H3O⁺-promoted hydrolysis of the Si–N bond of the Si3N4 model cluster SiF3-NHSi(NH2)3 in water, explicit solvation by 3 further H2O, 1 mol dm⁻³ etchant, by an associative mechanism by ωB97M-V/SMD//B3LYP-D4 (remark: this method missed its lab check; ωB97M-V's Si-N barriers are far below those from measured etch rates) => overall free-energy barrier ΔG‡ (25 °C, largest climb from the reactants or any earlier minimum) 33.6 kJ mol⁻¹, log10 of the per-bond transition state theory rate in s⁻¹ at 25 °C in 1 M etchant 6.9